{"formula": "Ru₄V₃Ge", "sg": "Pmmm", "xc": "r2SCAN meta-GGA", "density of states at the Fermi energy [per eV per atom]": 0.86}